{"formula": "cubic NdSe (100) on a cubic Fe₃O₄ (100) substrate", "xc": "r²SCAN+rVV10", "work of separation [J/m²]": 2.64, "shortest distance across [Å]": 2.24, "contact potential [eV]": -2.31}
{"formula": "cubic TlBr (110)/cubic GaAs (110) stack", "xc": "r²SCAN+rVV10 with HSE06 band edges", "valence offset (film less substrate) [eV]": -1.61, "conduction offset (film less substrate) [eV]": -1.07}
{"formula": "junction between KTaO₃ and AgNbO₃ on a (001) SrTiO₃ substrate", "xc": "a dielectric-dependent hybrid + SOC", "remark": "this method failed a lab check: barrier for electrons", "electron barrier from the first layer into the second [eV]": -0.572}
{"formula": "tetragonal Ba₂ZnN₂ (001) with a cubic HoAs (100) overlayer, fit 2", "xc": "r²SCAN+rVV10 with HSE06 band edges", "remark": "this method failed a lab check: a barrier's change between two metals on one substrate; 4f levels left out", "electron barrier [eV]": 0.926, "hole barrier [eV]": 0.258}
{"formula": "hexagonal Sc₂O₂S (0001)/trigonal La₂O₃ (0001) stack, fit 3", "xc": "r²SCAN+rVV10 with HSE06 band edges", "valence offset (film less substrate) [eV]": 1.16, "conduction offset (film less substrate) [eV]": -0.867}
{"formula": "tetragonal TiMoAl₆", "sg": "P4/mmm, no. 123", "xc": "DFT-r2SCAN", "magnetic moment [μB/atom]": 0.0}
{"formula": "monoclinic AgIn(SeO₄)₂", "sg": "C2/m, no. 12", "xc": "DFT-r2SCAN", "shear modulus [GPa]": 20, "Young's modulus [GPa]": 52}
{"formula": "Sb2Te3 on GaS", "xc": "r²SCAN+rVV10", "binding energy [meV/Å²]": 13.4, "spacing [Å]": 3.58, "interface dipole [eV]": 0.00761}